DFT results

crystal, space group, theory, calculated excess of the least direct gap over the band gap in TASK [eV]
Tl3BO3, "P63/m, #176", TASK, 0.02